crystal & case & theory & remark & result \\
\hline
amorphous HfO2 with 6.7 OH per nm² & F atom (bonded to C) of intact adsorbed CH2F2, coverage 0.84 per nm² & r2SCAN+rVV10 & one small patch, and a learned potential made the glass & fluorine–carbon bond length 1.36 Å; perpendicular height above the outermost heavy atom of the adsorbate-free substrate -1.4 Å \\
diamond (C) & substitutional fluorine impurity, C1-symmetric defect with net charge -2 & HSE06 at r2SCAN's lattice & - & F–C bond length at the defect 1.296 Å \\